DFT results

1. KYSiSe$_3$S (P2$_1$, No. 4): evGW@r2SCAN calculated band gap E$_g$ 4.35 eV
2. PbSnPo$_2$ (R$\bar{3}$m, No. 166): r2SCAN calculated band gap E$_g$ 0.17 eV